Calculations on a free-standing (100) film of 6 cation layers cut from polar orthorhombic (Pca21) Hf0.5Zr0.5O2 (polar axis c, Hf and Zr in alternate planes, 1×2 cell, bare, doped with 1 Mg for Hf and 1 O vacancy per 51 Å² cell, dopants in the outermost cation layer at the face with the lower vacuum level before doping) with LDA on r2SCAN+rVV10 geometries (remark: not checked against measurements) yield a Mg substitution energy, rocksalt MgO consumed and monoclinic HfO2 produced of -0.007 eV per Mg and a dopant-induced change in the vacuum energy difference across the slab (surface with higher E_vac before doping minus the opposite surface) of 0.09 eV.
Calculations on a freestanding 0.48 nm thick membrane with (10-10) surface orientation, made of rhenium in P63/mmc (4-atomic-layer slab, Re termination on both sides, each cut 0.80 Å above the adjacent layer, 300 K, current ∥ [1-210]) with DFT-r2SCAN (remark: not checked against measurements) yield a Sharvin conductance per unit width of 9.06 G₀/nm, a Sharvin conductance per unit area of 1.47 ×10¹⁵ S/m², a ballistic conductance per area normalized to the bulk value of 1.32 and a conductivity ratio σ/σ_bulk assuming equal, constant relaxation times of 1.28.
Calculations on wurtzite Al0.75Sc0.25N with Ca on 8.33% of the cation sites and Hf on 8.33% of the cation sites (stress-free, one quasi-random Al28Sc12Hf4Ca4N48 cell, uniform polarization reversal through the layered hexagonal structure) with r2SCAN+rVV10 (remark: this method missed its lab check; real films switch at far lower fields) yield an intrinsic coercive field from the maximum slope of the switching path, forward of 11.6 MV/cm and a backward-switching intrinsic Ec, from the steepest gradient of the energy–polarization path of 10.6 MV/cm.
Calculations on the reaction chd* → cyclo[CH2CHCHCHCHCH]* + H* on Rh(111) precovered with 2.5 Me-amd per nm² (1.57 nm² cell, Me-amd: N,N'-dimethylacetamidinate, chd: 1,3-cyclohexadiene) with rev-vdW-DF2 (remark: this method missed its lab check on clean surfaces' barriers; the clean surface's cell may differ in width; the clean surface's value is doubtful) yield a ΔΔE_TS (covered − clean, each vs. gas phase) of 0.72 eV.
Calculations on an O atom (bonded to 2 In and 1 Ga; 3.61 Å from the defect) at interstitial H (charge +1; as a hydroxyl; nearest metals In at 2.5 Å, In at 2.6 Å, In at 2.7 Å, Ga at 2.8 Å and Ga at 2.8 Å) in amorphous In-Ga-O with In:Ga = 1:1 with DFT-r2SCAN (remark: not checked against measurements; a learned potential made the glass; includes a lasting rearrangement of the glass; without the cell's charged background, about 0.2 eV higher per unit of positive charge; with the core hole its sign may differ) yield an initial-state O 1s core-level shift (CLS) from the mean O binding energy in the defect-free film of -0.01 eV and an initial-state chemical shift of the O 1s XPS binding energy from the same atom's defect-free value of 0.17 eV.
Calculations on H_i near the interfaces of ZrO2 with a SiO2 interlayer on Si(001) (0.7 Å into the amorphous SiO2 from interface 1, the upper (001) face of Si against SiO2, bonded to 2 Si at charge +1, bonded to 1 Zr at charge -1) with DFT-HSE06 (remark: one site in one model; its rebonding leaves an atom further out short of a bond) yield a net spin magnetic moment in charge state 0 of 1 Bohr magnetons, a minimum bond length at the H atom (H–Si bond), charge state 0 of 1.482 Å, an IAO charge of the H atom, charge state 0 of -0.18 e and a peak single-atom spin from Hirshfeld population analysis, on Si, in the 0 charge state of 0.51 Bohr magnetons.
Calculations on N_O + F near the interface of amorphous Al2O3 on amorphous InGaZnO4 (at a depth of 0.2 Å in amorphous InGaZnO4 from interface 1) with HISS (remark: one site in one model; a metastable level in HSE06; the glass itself may hold the carrier; includes a wider rearrangement of the stack; its depth differs with its charge; the same calculation in HSE06 missed its lab check) yield a (+3/+2) charge transition level above the a-InGaZnO4 VBM of 3.20 eV.
Calculations on a Zn atom (bonded to 4 O; 3.93 Å from the defect) at an O vacancy holding one H (charge +1; as H on metal; the missing O was bonded to 4 Zn; nearest metals Zn at 1.9 Å, Zn at 2.0 Å, Zn at 2.0 Å, Zn at 3.0 Å and Zn at 3.5 Å) in amorphous In-Zn oxide (In:Zn = 1:3) with DFT-r2SCAN (remark: such values missed their lab check; a learned potential made the glass; the sign means little, as η is near 1) yield a zinc-67 quadrupolar coupling C_Q of -22.1 MHz and an EFG tensor asymmetry of 0.96.
Calculations on the Be_C-Be_C associate in diamond (carbon) (q = 0, S = 1, approx. C3v) with DFT-HSE06 yield a N↑ − N↓ summed over all Be atoms of 0.19 electrons and a N↑ − N↓ summed over all C atoms of 1.81 electrons.
Calculations on the Re_B defect in Al7BN8 in Cm (atomically ordered alloy, growth limit most favourable to defect formation, rhenium and boron chemical potentials of 0 and -1.72 eV, respectively, measured from the elements) with r2SCAN with HSE06 band edges (remark: the host itself is unstable; the chemical potentials are unsure; an unsure finite-size correction; not checked against measurements) yield an energy of formation for net charge +4 with the electron chemical potential at the VBM of -3.65 eV, an energy of formation for net charge +3 with the electron chemical potential at the VBM of -3.48 eV and an energy of formation for net charge -4 with the electron chemical potential at the VBM of 21.34 eV.
With r2SCAN molecular dynamics, we obtain for a primary knock-on indium atom in indium(III) phosphide in F-43m (4-fold coordinated by P, 144 atoms in the cell, 0 K, knock-on direction ≈3° from [111] and 3° from an outward bond vector, P atom 2.5 Å ahead and 0.1 Å off that line) (remark: not checked against measurements) a stored energy of the relaxed damage for a recoil energy of 11.9 eV of 7.53 eV.
Calculations on V_Ta-mediated Co_Ta diffusion in tantalum metal in Im-3m (path: the lowest for long-range travel) with DFT-PBEsol (remark: it may have changed its form; this method missed its lab check) yield an energy barrier to migration with the cell volume changed hydrostatically by -1.5% of 1.677 eV and an Em at -2% biaxial (110) in-plane strain, most favourable orientation of 1.606 eV.
Calculations on gaseous Cu(nacnac)(NCMe) (name: (acetonitrile)(N,N'-dimethyl-2,4-pentanediiminato)copper) with ωB97X-D3(BJ) yield a ZPVE of 6.614 eV.
With LAK ΔSCF on r2SCAN geometries, we obtain for a Zn atom (neighbours O at 1.93, 1.99 and 2.00 Å; H at 1.65 Å; nearest metal Zn at 2.84 Å; 1.65 Å from the defect) at an O vacancy holding one H (charge -1; as H on metal; the missing O was bonded to 1 In, 1 Ga and 2 Zn; nearest metals Zn at 1.9 Å, Zn at 2.0 Å, Ga at 2.0 Å, In at 2.2 Å and Zn at 2.8 Å) in amorphous indium gallium zinc oxide with an atomic ratio of In:Ga:Zn = 1:3:6 (remark: not checked against measurements; a learned potential made the glass; it may ionize in a larger cell; metals trap two of the electrons, and in HSE06 such forms are almost never as stable as charge +1; without the cell's charged background, about 0.2 eV higher per unit of positive charge) a Zn 2p core-level shift (CLS) from the mean Zn binding energy in the pristine film of 0.21 eV.
With optB86b-vdW on r2SCAN geometries, we obtain for Mo on Ru's site in RuSi in Pm-3m (remark: not checked against measurements; may not be converged with the cell's size) a solution energy of Mo relative to bulk Mo and bulk Ru of 0.64 eV.
With DFT-r2SCAN, we obtain for the N_P-H_i associate in 3C-gallium(III) phosphide (charge +1, C3v symmetry, local vibrational mode: the 3rd highest of 4, 2-fold degenerate) a harmonic wavenumber ν̃ of 456 cm⁻¹, an ω_harm (64-site cell, 1 k-point) of 457 cm⁻¹, a harmonic vibrational frequency of the deuterated defect (H → D) of 434 cm⁻¹ and a harmonic vibrational frequency with the defect's ¹⁴N replaced by ¹⁵N of 443 cm⁻¹.